Computed values

- a-GaZnO (Ga:Zn = 1:5), Zn atom (bonded to 5 O; 3.86 Å from the defect) at interstitial H (charge -1; as a hydroxyl; nearest metals Zn at 2.4 Å, Zn at 2.5 Å, Zn at 2.5 Å, Zn at 2.8 Å and Zn at 3.1 Å): r2SCAN (remark: not checked against measurements; a learned potential made the glass; it may ionize in a larger cell; metals trap two of the electrons, and in HSE06 such forms are almost never as stable as charge +1; without the cell's charged background, about 0.2 eV higher per unit of positive charge; with the core hole its sign may differ) Zn 1s binding energy shift without final-state effects, relative to the Zn average in the defect-free film -0.23 eV, initial-state chemical shift of the Zn 1s XPS binding energy from the same atom's defect-free value 0.16 eV
- a-InZnO (In:Zn = 1:3), Zn atom (bonded to 4 O; 3.37 Å from the defect) at an O vacancy (charge +2; the missing O was bonded to 4 Zn; nearest metals Zn at 1.5 Å, Zn at 1.9 Å, Zn at 2.8 Å, Zn at 2.9 Å and Zn at 3.0 Å): r2SCAN (remark: not checked against measurements; a learned potential made the glass; includes a lasting rearrangement of the glass; without the cell's charged background, about 0.2 eV higher per unit of positive charge; with the core hole its sign may differ) Zn 1s binding energy shift without final-state effects, relative to the Zn average in the defect-free film 0.14 eV, initial-state chemical shift of the Zn 1s XPS binding energy from the same atom's defect-free value 0.45 eV
- a-InZnO (In:Zn = 1:5), Zn atom (bonded to 4 O; 2.02 Å from the defect) at an O vacancy (charge +2; the missing O was bonded to 1 In and 3 Zn; nearest metals Zn at 2.0 Å, Zn at 2.2 Å, Zn at 2.5 Å, In at 2.6 Å and In at 3.3 Å): r2SCAN (remark: not checked against measurements; a learned potential made the glass; without the cell's charged background, about 0.2 eV higher per unit of positive charge; with the core hole its sign may differ) Zn 1s binding energy shift without final-state effects, relative to the Zn average in the defect-free film 0.15 eV, initial-state chemical shift of the Zn 1s XPS binding energy from the same atom's defect-free value 0.39 eV
- amorphous Ga-Zn oxide (Ga:Zn = 1:1), Zn atom (bonded to 4 O; 3.58 Å from the defect) at an O vacancy holding two H (charge 0; as two H on metals; the missing O was bonded to 2 Ga and 1 Zn; nearest metals Ga at 1.7 Å, Ga at 2.9 Å, Ga at 3.1 Å, Zn at 3.6 Å and Ga at 3.7 Å): r2SCAN (remark: not checked against measurements; a learned potential made the glass; includes a lasting rearrangement of the glass; with the core hole its sign may differ) Zn 1s binding energy shift without final-state effects, relative to the Zn average in the defect-free film -0.49 eV, initial-state chemical shift of the Zn 1s XPS binding energy from the same atom's defect-free value -0.13 eV
- a-InZnO (In:Zn = 1:2), Zn atom (neighbours O at 1.96, 1.98, 2.12 and 2.23 Å; H at 1.81 Å; nearest metal Zn at 2.68 Å; 1.81 Å from the defect) at an O vacancy with one H 4.2 Å away (charge -1; as H on metal; the missing O was bonded to 2 In and 2 Zn; the metals nearest to the vacant site are In at 1.6 Å, Zn at 2.0 Å, Zn at 2.5 Å, In at 3.1 Å and Zn at 3.3 Å): r2SCAN (remark: not checked against measurements; a learned potential made the glass; it may ionize in a larger cell; metals trap two of the electrons, and in HSE06 such forms are almost never as stable as charge +1; without the cell's charged background, about 0.2 eV higher per unit of positive charge; with the core hole its sign may differ) Zn 1s binding energy shift without final-state effects, relative to the Zn average in the defect-free film 0.12 eV, initial-state chemical shift of the Zn 1s XPS binding energy from the same atom's defect-free value 0.35 eV
- amorphous In-Ga-Zn oxide (In:Ga:Zn = 5:1:6), Zn atom (bonded to 4 O; 3.41 Å from the defect) at an O vacancy (charge +2; the missing O was bonded to 1 In and 2 Zn; nearest metals In at 2.2 Å, Zn at 2.7 Å, Zn at 2.8 Å, Zn at 2.8 Å and Zn at 3.0 Å): r2SCAN (remark: not checked against measurements; a learned potential made the glass; includes a lasting rearrangement of the glass; without the cell's charged background, about 0.2 eV higher per unit of positive charge; with the core hole its sign may differ) Zn 1s binding energy shift without final-state effects, relative to the Zn average in the defect-free film -0.20 eV, initial-state chemical shift of the Zn 1s XPS binding energy from the same atom's defect-free value -0.16 eV
- amorphous In-Ga-Zn oxide (In:Ga:Zn = 1:3:6), Zn atom (with a share of the trapped electrons; neighbours O at 1.91 and 1.91 Å; nearest metal Ga at 2.45 Å; 1.52 Å from the defect) at an O vacancy (charge 0; the missing O was bonded to 1 Ga and 3 Zn; nearest metals Zn at 1.5 Å, Ga at 1.6 Å, Zn at 2.0 Å, Zn at 2.7 Å and Zn at 3.5 Å): r2SCAN (remark: not checked against measurements; a learned potential made the glass; with the core hole its sign may differ) Zn 1s binding energy shift without final-state effects, relative to the Zn average in the defect-free film 1.05 eV, initial-state chemical shift of the Zn 1s XPS binding energy from the same atom's defect-free value 0.38 eV
- a-GaZnO (Ga:Zn = 1:2), Zn atom (bonded to 4 O; 1.84 Å from the defect) at an O vacancy (charge +2; the missing O was bonded to 1 Ga and 2 Zn; nearest metals Zn at 1.8 Å, Ga at 1.9 Å, Zn at 2.2 Å, Ga at 3.1 Å and Zn at 3.4 Å): r2SCAN (remark: not checked against measurements; a learned potential made the glass; includes a lasting rearrangement of the glass; without the cell's charged background, about 0.2 eV higher per unit of positive charge; with the core hole its sign may differ) Zn 1s binding energy shift without final-state effects, relative to the Zn average in the defect-free film 0.42 eV, initial-state chemical shift of the Zn 1s XPS binding energy from the same atom's defect-free value 0.25 eV
- a-GaZnO (Ga:Zn = 2:1), Zn atom (bonded to 3 O; 3.04 Å from the defect) at interstitial H (charge +1; as a hydroxyl; nearest metals Ga at 2.3 Å, Ga at 2.4 Å, Ga at 2.6 Å, Zn at 2.6 Å and Zn at 3.0 Å): r2SCAN (remark: not checked against measurements; a learned potential made the glass; without the cell's charged background, about 0.2 eV higher per unit of positive charge; with the core hole its sign may differ) Zn 1s binding energy shift without final-state effects, relative to the Zn average in the defect-free film 0.83 eV, initial-state chemical shift of the Zn 1s XPS binding energy from the same atom's defect-free value 0.06 eV